Computed values

1. Hf-Cu-Au compound Hf₄CuAu₃ (No. 25): DFT-PBEsol theoretical band gap 0.00 eV